Simulation summary

According to DFT (r2SCAN), the (110) surface of HfAu [P4/nmm, #129] has a work function φ of 4.46 eV.

According to r²SCAN+rVV10, the (100) surface of Mg3Pd2Ga9 [Immm, #71] has a work function φ of 4.36 eV.